DFT results

Q: What does harmonic transition-state theory on optB88-vdW//rev-vdW-DF2 give for the reaction MoO2Cl2* → MoOCl2* + O* on Mo(321) precovered with 16.2 B per nm² (1.11 nm² cell) (remark: the same calculation in rev-vdW-DF2 missed its lab check on clean surfaces' barriers; the search may have missed a lower arrangement of the layer; may be too fast, as any rise to the separated fragments isn't counted)?
A: The log10 of the reaction probability per collision from the gas (300 °C) is 0.0.

Q: What does harmonic transition-state theory on r2SCAN+rVV10//rev-vdW-DF2 give for the reaction H₂O* → OH* + H* on Ru(101̄5) precovered with 1.2 DMPD per nm² (1.69 nm² cell, dmpd: 2,4-dimethylpentadienyl) (remark: the same calculation in rev-vdW-DF2 missed its lab check on clean surfaces' barriers; any barrier to entering the layer is left out)?
A: The log10 of the reaction probability per collision from the gas (300 °C, if the layer doesn't block it) is 0.0.